[r²SCAN+U+rVV10] beryllium titanium chloride (BeTiCl₄) (Cmcm): atomic volume = 21.1 Å³/atom
[r²SCAN+rVV10] silver zinc indium telluride (AgZn₂InTe₄) (I-4): atomic volume = 30.6 Å³/atom
[r2SCAN] nickel beryllium phosphide (NiBeP) (F-43m): shear modulus μ = 21 GPa, elastic modulus (E) = 61 GPa
[r2SCAN] β-NaFeO2-type zinc germanium nitride: ρ = 6.07 g/cc, signed distance to the hull of all other phases (positive above) = -229 meV per atom, cohesion energy = 4.07 eV/atom
[HSE06] cesium nickel telluride (Cs₂NiTe₂) (Cmmm): calculated smallest valence-to-conduction band separation at the same k-point = 2.18 eV
[r2SCAN] Ta-Cu-Zn compound Ta₂CuZn₃ (P6₃/mmc), (21-30) surface: E_surf = 2.22 J/m2
[r2SCAN] K-Mg-Zn compound K₂Mg₂Zn₁₅ (R-3m), (10-11) surface: E_vac − EF = 2.96 eV
[r²SCAN with the gap of HSE06, with independent particles] bismuth telluride (Bi₂Te₃) (R-3m): film extinction coefficient at 193 nm = 1.01, Re(ñ) of the film at 193 nm = 1.30
[HSE06] PtAsP (P2₁3): calculated smallest valence-to-conduction band separation at the same k-point = 1.82 eV
[B3LYP] CaGe₃Se₄ (P1): magnetic moment = 0.00 μ_B/atom
[r²SCAN+rVV10] BaCu2SnTe2Se2 (P3121): compression modulus = 43 GPa
[HSE06] MgAlAsSe (Pmn21): magnetic moment = 0.00 μ_B/atom
[Boltzmann equation in PET-MAD, on a structure that the potential relaxed and DFT didn't] Ca₄La₃Bi₃Si₆O₂₅ (P-6), temperature: 300: MLIP-predicted mean relative line width of the phonon modes at 300 K from the Peierls-Boltzmann equation = 11.84 %
[r2SCAN] InGa3N4 (Cm): maximum directional lattice thermal conductivity at 300 K from the Boltzmann transport equation with r2SCAN = 94.55 W m⁻¹ K⁻¹
[r²SCAN+U] lanthanum scandium molybdenum oxide (La₇ScMo₆O₃₀) (R-3), temperature: 300: lattice thermal conductivity along the most conductive direction at 300 K (BTE, r2SCAN+U) = 2.24 W m⁻¹ K⁻¹, directionally averaged isotopically pure lattice thermal conductivity κ_lat at 300 K from the Boltzmann transport equation with r²SCAN+U = 1.87 W m⁻¹ K⁻¹, 4-phonon to total scattering rate ratio τ_4ph⁻¹/τ_tot⁻¹ for heat-carrying modes (phonon BTE, r2SCAN+U, 300 K) = 7.1 %, phonon mean free path at 50% cumulative lattice thermal conductivity at 300 K (BTE, r2SCAN+U) = 21.1 nm, κph,a (300 K, r2SCAN+U BTE) = 1.68 W m⁻¹ K⁻¹, b-axis κL at 300 K from the phonon BTE with r2SCAN+U = 1.68 W m⁻¹ K⁻¹
[Boltzmann equation in r²SCAN] calcium copper platinum oxide (CaCuPt₂O₆) (Cmmm), temperature: 300: mean ratio of phonon line width to phonon frequency at 300 K (DFT-BTE, r2SCAN) = 0.71 %, r2SCAN BTE coherent share of κ_lat at 300 K = 0.50 %
[r2SCAN] rubidium aluminum oxide (Rb₅AlO₄) (P2₁/c), temperature: 100: maximum directional lattice thermal conductivity at 100 K from the Boltzmann transport equation with r2SCAN = 1.23 W m⁻¹ K⁻¹, average LTC at 100 K excluding isotope scattering, from r2SCAN Boltzmann transport calculations = 1.18 W m⁻¹ K⁻¹, relative weight of four-phonon processes in the scattering of heat-conducting phonons at 100 K (r2SCAN Boltzmann transport) = 5.9 %, phonon mean free path at which the normalized cumulative κL reaches 0.5 (BTE with r2SCAN, T = 100 K) = 24.3 nm, κL along a at 100 K (BTE, r2SCAN) = 1.16 W m⁻¹ K⁻¹, b-axis κl at T = 100 K obtained by solving the BTE with the r²SCAN functional = 1.23 W m⁻¹ K⁻¹
[r²SCAN's bands fitted to HSE06's (with spin-orbit coupling)] osmium molybdenum telluride (OsMo₂Te₄) (P-1), temperature: 600, bands: hse06, carriers: holes, doping: 19: bandgap of the input band structure (HSE06 with SOC) = 0.44 eV
[r2SCAN] cesium telluride (Cs₂Te₃) (Cmc2₁), (110) surface: E_surf = 0.15 J/m2
[r2SCAN] copper aluminum silicide (Cu₅AlSi) (Cm): transport spin polarization (negative if minority spins dominate) = 0.00 %, lowest plasma frequency ωp along any direction = 6.37 eV, maximum directional plasma frequency ωp,max = 7.29 eV, resistivity–MFP product = 10.5 10⁻¹⁶ Ω m², resistivity–mean free path product along the most favorable axis = 9.8 10⁻¹⁶ Ω m², resistivity–mean free path product along the least favorable axis = 12.1 10⁻¹⁶ Ω m²
[a learned potential] niobium nitride (Nb₃N₄) (Pm-3m): relative energy of the lowest competing CSP structure (this crystal = 0, both MLIP-relaxed) = -68 meV per atom
[r2SCAN] rubidium barium yttrium selenide (RbBaYSe₃) (C2/m): ρ = 4.66 g/cc, signed distance to the hull of all other phases (positive above) = 48 meV per atom, cohesion energy = 4.52 eV/atom
[r2SCAN] TaMo2 (Cmcm): E_f = -0.17 eV/atom
[r2SCAN] lanthanum gallium oxide (La₃GaO₆) (Cmc2₁), temperature: 300: c-axis κ_lat at 300 K from first-principles Boltzmann transport (r²SCAN) = 3.99 W m⁻¹ K⁻¹
[r2SCAN] tin antimonide (Sn₅Sb₆) (R-3m): root-mean-square band velocity at EF = 10.16 10⁵ m/s, plasma frequency ωp along a = 6.42 eV, b-axis plasma frequency = 6.42 eV, plasma frequency along the c axis = 6.20 eV
[HSE06] zinc manganese tungsten nitride (ZnMn₂WN₄) (P-42m): atomic volume = 12.7 Å³/atom
[r²SCAN+rVV10] SrCaAlGeO₆ (F-43m): compression modulus = 191 GPa
[r²SCAN+rVV10] GeIrSe (P2₁/c): compression modulus = 151 GPa
[a learned potential, on a structure that the potential relaxed and DFT didn't] Sc₈O₅N (C222): mean atomic volume of the structure optimised with a machine-learned potential and not with DFT = 12.66 Å³/atom, MLIP formation energy (MLIP-relaxed structure, no DFT relaxation) = -2.568 eV/atom, MLIP energy above competing phases (MLIP-relaxed structure, no DFT relaxation) = 111 meV per atom
[r²SCAN, of the electrons alone, at long wavelengths] Ca2Ga2O5 (Ima2): birefringence = 0.026, refractive index n = 1.902
[r2SCAN] lanthanum technetium oxide (LaTcO₅) (I4₁/amd): magnetic moment = 0.00 μ_B/atom
[r²SCANh] Rb₄NaLu₃Ta₂O₁₂ (P2): high-frequency dielectric constant = 3.14, min ω_opt(Γ) = 44 1/cm, wavenumber of the highest vibrational mode at the Brillouin zone center with TO–LO splitting = 718 1/cm